Ba2SrBi2 [P-3m1]
functional: DFT-LDA
enthalpy of mixing ΔH_mix from the P-3m1 end members Sr3Bi2 and Ba3Bi2: 19.77 meV atom⁻¹